Calculated properties

Within PET-OMat-S+D3(BJ) (machine-learned potential), trigonal SnAlSrH in P3m1 is found to have a formation enthalpy of -0.5 eV atom⁻¹.
Within HSE, hexagonal InCuY in P-62m is found to have a formation enthalpy of -0.5 eV atom⁻¹.
Within MACE-MPA-0 (machine-learned potential), orthorhombic ZnMg4S2Se3 in Imm2 is found to have a formation enthalpy of -1.2 eV atom⁻¹.
Within r²SCAN, orthorhombic Pb2GaAlZn4Ba2 in Amm2 is found to have a formation enthalpy of -0.3 eV atom⁻¹.
Within HSE, tetragonal ordered Hf0.25Ti0.75N in I4/mmm is found to have a formation enthalpy of -1.8 eV atom⁻¹.
Within rVV10, SnPtS2Se2 in P3m1 is found to have a formation enthalpy of -0.4 eV atom⁻¹.
MgAl2SeS2Te in P1 was studied in r²SCAN, where its formation enthalpy equals -1.2 eV atom⁻¹.
Within r²SCAN, tetragonal Tl2VF4 in I4/mmm is found to have a formation enthalpy of -2.4 eV atom⁻¹.
SrCaZn2Te2O10 in C2 was studied in r²SCAN, where its formation enthalpy equals -1.9 eV atom⁻¹.
Experimentally, AlSb (F-43m) has a formation enthalpy of -50.2 kJ/mol (cubic, 298 K). Within PBEsol+D3(BJ), AlSb in F-43m (remark: doubtful: it includes the strain energy of another functional's geometry) is found to have a formation enthalpy of 0.0 eV atom⁻¹.
Within GGA-PBEsol, rhombohedral SrBaICl3 in R3m is found to have a formation enthalpy of -2.4 eV atom⁻¹.
Within r²SCAN, cubic SnCu4In in F-43m is found to have a formation enthalpy of 0.0 eV atom⁻¹.
NbVC in I-42d was studied in r2SCAN+SOC, where its formation enthalpy equals -0.5 eV atom⁻¹.
cubic SnAgPdZr in F-43m was studied in RPA@r2SCAN, where its formation enthalpy equals -0.5 eV atom⁻¹.
rhombohedral Al4In3P4Sb3 in R3m was studied in DFT-LDA, where its formation enthalpy equals -0.2 eV atom⁻¹.
tetragonal Al4GaN2Sb3 in I-4m2 was studied in SG4, where its formation enthalpy equals -0.1 eV atom⁻¹.